DFT results

At the r2SCAN on HSE06 geometries level, a nearest-neighbor Ag_Zn–In_Zn pair in zincite (ZnO) (charge +1, spin 1/2, about C1 symmetry, nucleus: In with 4 O at 2.01 to 2.06 Å, part of the defect, 3.55 Å from the atom with the most spin) shows a quadrupole coupling eQVzz/h of ¹¹⁵In of -90.4 MHz and a net spin on the atom (in its Voronoi cell) of 0.000 electrons.

At the LAK on r2SCAN geometries level, a Ga atom (bonded to 4 O; 3.80 Å from the defect) at an O vacancy with one H 3.9 Å away (charge -1; as H on metal; the missing O was bonded to 1 In, 2 Ga and 1 Zn; the metals nearest to the vacant site are Zn at 1.5 Å, Ga at 1.8 Å, Ga at 2.1 Å, Zn at 2.6 Å and In at 3.6 Å) in amorphous In-Ga-Zn oxide (In:Ga:Zn = 2:3:1) (remark: such values missed their lab check; a learned potential made the glass; metals trap two of the electrons, and in HSE06 such forms are almost never as stable as charge +1) shows a quadrupole coupling C_Q of ⁷¹Ga of 17.0 MHz.

At the rev-vdW-DF2//r2SCAN+rVV10 level, the reaction O-H* + AsCl3 → O-AsCl2* + HCl (first ligand exchange) on hydroxylated m-HfO2(-111) slab carrying 2.3 terminal OH and 2.3 bridging OH groups per square nanometre (1.31 nm² supercell) (remark: not checked against measurements; includes a rearrangement of the surface; the reference surface relaxed to a lower form; the surface rearranged as it relaxed) shows an adsorption energy before reaction (negative if bound) of -1.17 eV.

At the RPBE//r2SCAN+rVV10 level, the reaction Zr(HCOO)3* + F* → Zr vacancy + ZrF(HCOO)3(g) at a top Zr atom (originally bonded to 6 F) on β-ZrF4(-111) (1.80 nm² cell) (remark: not checked against measurements) shows a desorption energy of the etch product of 0.14 eV.

At the PBE0-D3(BJ) on r2SCAN+rVV10 geometries level, one H2O molecule in GeSe2 with an amorphous structure (site of lowest insertion energy in one supercell, nearest atom of the unperturbed glass 3.13 Å from its center, tightest contact H–Se 2.61 Å) (remark: not checked against measurements; a learned potential made the glass) shows a solution energy (from the free gas, negative if bound) of -0.49 eV.

At the r2SCAN on HSE06 geometries level, Ga on Hf's site next to Sc on Hf's site in HfZrO4 [Pc] (polar orthorhombic phase, Hf and Zr in alternate (001) planes, charge -1, spin 1/2, about C1 symmetry, nucleus: O with 1 Ga at 2.00 Å, 1 Zr at 2.34 Å and 1 Sc at 2.41 Å, with the most spin) (remark: this charge is never the stable one) shows a quadrupole coupling eQVzz/h of ¹⁷O of -11.7 MHz and a net spin on the atom (in its Voronoi cell) of 0.749 electrons.

At the r2SCAN+rVV10 level, hydroxylated α-Al2O3(1-102), with 4.1 terminal OH and 4.1 bridging OH per nm², after replacing 8.2 OH per nm² by Cl (1.22 nm² surface cell) (remark: a rebuilt layer, which a real surface needn't reach; the starting surface has a lower form) shows a number of broken back bonds in the cell of 10.

At the r2SCAN+rVV10 level, the etch step (*O)3Si(OH) + HF(g) → (*O)2SiF(OH) + *OH (HF breaking the Si-O back bond, with a neighbouring group of the surface as the proton's relay) on α-quartz SiO2 (10-10) slab, vicinal silanol coverage 7.6 nm⁻² (1.31 nm² surface cell) shows a length of the new Si-F bond in the product of 1.57 Å, a length of the new O-H bond in the product (shorter of two) of 0.96 Å and a length of the new O-H bond in the product (longer of two) of 0.97 Å.

At the optB88-vdW//rev-vdW-DF2 level, dissociation of adsorbed Si2H6 into SiH3SiH2* and H* on Si-terminated TaSi2(10-12) bearing 7.9 CH3 per nm² (surface cell area 1.53 nm²) (remark: the same calculation in rev-vdW-DF2 missed its lab check on clean surfaces' barriers; the layer has a lower arrangement that the search missed; the layer rearranges into a higher form than its reference, and a lower one may exist; the barrier may be too low, as DFT didn't follow the whole path; any barrier to entering the layer is left out) shows an energy of the transition state relative to the gas-phase reactant of 0.09 eV.

At the ωB97X-D3(BJ) level, the transition state of the gas-phase ligand exchange PtHCl(CO)2 + SiH4 → PtH2(CO)2 + SiH3Cl (singlet path, step 2 of 2) shows a magnitude of the imaginary frequency of 204 cm-1, a Pt-Si distance (additional bond between the two reactants) of 2.55 Å, a Pt-Si Mayer bond order (additional bond between the two reactants) of 0.51 and a total Hirshfeld charge on the first reactant's atoms of 0.06 e.

According to r2SCAN+rVV10//rev-vdW-DF2, the reaction AlI* → Al* + I* on Al/Co-terminated CoAl(110) precovered with 5.5 P per nm² (surface cell area 0.91 nm²) (remark: the same calculation in rev-vdW-DF2 missed its lab check on clean surfaces' barriers; the slab's lower magnetic state isn't used; the clean surface's value is doubtful) has an energy of the transition state less that on the clean surface, both relative to the gas of 0.85 eV.

According to a collision-limit estimate on ωB97M(2)//PBE0-D3(BJ), the gas-phase reaction Sr(NEt2)2 → Sr(NEt2) + NEt2 (remark: not checked against measurements) has a log10 of an upper bound on the high-pressure rate constant in s⁻¹ (400 °C) of -0.9.

At the DFT-HSE06 level, a nearest-neighbor Cd_Ga–F_N pair in wurtzite GaN (charge 0, spin 1/2, about C1 symmetry, nucleus: N with 4 Ga at 1.93 to 1.95 Å, 1.94 Å from the atom with the most spin, the lower in isotropic coupling's size of 2 such) (remark: this charge is never the stable one) shows an isotropic ¹⁴N hyperfine coupling a of 30.5 MHz, an axial ¹⁴N hyperfine coupling b (A∥ = a + 2b) of 3.03 MHz, a quadrupole coupling eQVzz/h of ¹⁴N of -0.22 MHz, a field-gradient asymmetry η of 0.42, a net spin on the atom (in its Voronoi cell) of 0.069 electrons and a net s spin on the atom (in its PAW sphere) of 0.010 electrons.

According to TASK on r2SCAN geometries, crystalline InAlP2 (P-4m2) with 6.8×10²⁰ cm⁻³ of Si impurities at 6.25% Al-site occupancy (chemically ordered alloy, periodic neutral impurities, r2SCAN lattice of the undoped host, spin-orbit coupling neglected) (remark: not checked against measurements) has a shift of the valence band edge on doping (aligned at the host's cores) of -0.029 eV, a spectral weight kept by the valence band edge of 99 %, a share of the valence band edge on Si of 0.3 %, a shift of the conduction band edge on doping (aligned at the host's cores) of -0.080 eV, a spectral weight kept by the conduction band edge of 97 % and a share of the conduction band edge on Si of 3.7 %.

At the RPBE at r2SCAN's lattice level, a nearest-neighbor B_Mg–Na_Mg pair in cubic MgO [Fm-3m, cubic] (charge -1, Cs symmetry, local vibrational mode: the 3rd highest of 3) (remark: its lab check passed, but had no case like this; may lie within the host's longitudinal optical band) shows a harmonic wavenumber of 701 cm-1.

According to ωB97M-V//r2SCAN+rVV10, the ligand transfer F* + CCl4 → Cl* + CFCl3, which hands Cl to a top Zr atom (originally bonded to 5 F and 3 O) on fluorinated monoclinic ZrO2(-111) surface at a F coverage of 18.0 nm⁻² (1.33 nm² surface cell) (remark: not checked against measurements; the starting site has a lower form; the surface is metastable, as it has a lower form) has a reaction energy (from the separated reactants to the separated products, in the surface's lowest form found) of 0.18 eV.

At the PBEsol ΔSCF on r2SCAN+rVV10 geometries level, a C atom (in a molecule with no bond to the surface; bonded to 3 H and N; one of 2 alike) of intact adsorbed HNMe2 on OH/H-terminated Si(100)-(2×1) (one of each per dimer, all OH on the same side of the dimer row) (at a coverage of 0.85/nm²) (remark: the surface is metastable, as it has a lower form) shows a core-level C 1s binding energy (from the vacuum level of the adsorbate-free surface, calibrated to one measured line) of 290.38 eV.

According to LAK on r2SCAN geometries, an O atom (bonded to 3 Ga and 1 Zn; 3.96 Å from the defect) at an O vacancy holding one H (charge +1; as H on metal; the missing O was bonded to 3 Ga; nearest metals Ga at 1.9 Å, Ga at 2.0 Å, Ga at 2.3 Å, Ga at 3.4 Å and Ga at 3.4 Å) in non-crystalline Ga-Zn oxide of metal composition Ga:Zn = 5:1 (remark: such values missed their lab check; a learned potential made the glass) has a quadrupole coupling C_Q of ¹⁷O of 3.97 MHz.

At the rev-vdW-DF2//r2SCAN+rVV10 level, the etch step (*Ge)2(*GeH)Ge(NH2) + H2O(g) → (*Ge)2Ge(NH2)(OH) + *GeH2 (H2O breaking the Ge-Ge dimer bond) on (2×1)-reconstructed Ge(100) surface with each dimer atom capped by a single H (1.28 nm² surface cell) (remark: r2SCAN+rVV10 missed its lab check on barriers) shows an activation barrier (from the adsorbed state) of 1.11 eV, a transition-state energy (relative to the separated reactants) of 0.70 eV and a reverse barrier of 0.74 eV.

At the DFT-PBEsol level, antisite mixing between the sublattices of orthorhombic TiAl2 [Cmmm, orthorhombic] (Bragg–Williams order parameter 0.74, with 1 for perfect order and 0 for complete disorder, initialized ferromagnetically) (remark: relaxed without spin) shows a mean size of an atom's magnetic moment of 0.00 μB and a largest size of an atom's magnetic moment of 0.05 μB.

At the DFT-r2SCAN level, Re on Sn's site in rutile SnO2 [P42/mnm] (in its lowest form at each charge) (remark: not checked against measurements) shows a relaxation volume (charge +2, Fermi level at the valence band top) of -4.8 Å³ and a relaxation volume (charge +2, Fermi level at the conduction band bottom) of 12.3 Å³.

According to r2SCAN+rVV10, MoO2Cl2/W2N(001) (clean surface, tetragonal β-Mo2N-type phase) (undissociated, 0.68 molecules/nm²) (remark: the surface is metastable, as it has a lower form) has a net Bader charge on the adsorbate of -1.80 e and a work function change on adsorption of 0.31 eV.

According to TASK, a near-interface O vacancy complexed with 2 H atoms at o-Hf0.5Zr0.5O2(100)/a-SiO2 (1.8 Å deep in the o-phase Hf0.5Zr0.5O2, relative to interface 1) (remark: one site in one model; the same calculation in HSE06 missed its lab check) has a transition level above valence band of orthorhombic Hf0.5Zr0.5O2 (0/-1) of 4.87 eV, a transition level above valence band of orthorhombic Hf0.5Zr0.5O2 (0/-2) of 4.95 eV and a transition level above valence band of orthorhombic Hf0.5Zr0.5O2 (-1/-2) of 5.03 eV.

At the DD-PBE0 on HSE06 geometries level, Tc on Al's site in wurtzite AlN [P63mc] (charge +2, spin 1, about C3v symmetry, nucleus: Al with 4 N at 1.87 to 1.96 Å, 3.19 Å from the atom with the most spin, mean of 3 alike) shows a quadrupole coupling eQVzz/h of ²⁷Al of 6.99 MHz and a net spin on the atom (in its Voronoi cell) of 0.010 electrons.